DFT results

We ran RPBE ΔSCF on r²SCAN+rVV10 geometries on a surface Co atom (bonded to 9 Co, and to C and 2 Co of the adsorbate; 0.1 Å above the adsorbate-free surface's top heavy atom) beside the adsorbed product of the step CCTBA → CO* + C11H10Co2O5* (CCTBA dissociates at its Co-C bond) on adsorbate-free Co (0001) facet (adsorbed at an areal density of 1.19/nm²) (remark: its lab check passed, but had no case like this; the product may have lower forms; about the mean of a spin-split line) and found that its cobalt 2p3/2 core-electron binding energy shift (ΔCEBE) from the same level in the substrate is -0.07 eV.